DFT results

* SnSe (100) [Pnma]/rhombohedral Al2O3 (01-12) junction, lattice match 2: r2SCAN+rVV10 ideal work of separation (W_sep) 0.480 J/m^2, shortest nearest-neighbor distance across the interface 2.70 Å, interface dipole 0.178 eV